Computed values

* bixbyite indium(III) oxide, F interstitial, charge 0, spin 1/2, about C1 symmetry, nucleus: In with 6 O at 2.16 to 2.26 Å and 1 F at 2.17 Å, 2.17 Å from the atom with the most spin: HSE06 (remark: the isotropic part lacks core polarization) isotropic ¹¹⁵In hyperfine coupling a -67.1 MHz, axial ¹¹⁵In hyperfine coupling b (A∥ = a + 2b) -1.15 MHz
* InGaZnO4 (P2/m), Al on Ga's site next to Zn on Ga's site, Ga and Zn ordered in rows, charge 0, spin 1/2, about Cs symmetry, nucleus: In with 6 O at 2.15 to 2.23 Å, 4.42 Å from the atom with the most spin, mean of 2 alike: DD-PBE0 on HSE06 geometries (remark: the isotropic part lacks core polarization) isotropic ¹¹⁵In hyperfine coupling a -14.2 MHz, axial ¹¹⁵In hyperfine coupling b (A∥ = a + 2b) 0.60 MHz